formula & symmetry & theory & volume [A^3/atom] \\
\hline
HgSnBi2 & P42/mmc & r2SCAN & 29 \\